| Compound | Space group | Method | Elastic stiffness constant C46 [GPa] |
|---|---|---|---|
| Mn3NiP4 | Pm | r2SCAN | -0.6 |